Computed values

vapor-phase AlCl(OH)2 splitting into neutral AlCl(OH) and OH fragments by ωB97M-V//ωB97X-D3(BJ) (remark: not checked against measurements) → ΔE_diss(0 K) 5.51 eV
vapor-phase BCl(OH) splitting into neutral BCl and OH fragments by ωB97M-V//ωB97X-D3(BJ) (remark: not checked against measurements) → ΔE_diss(0 K) 4.53 eV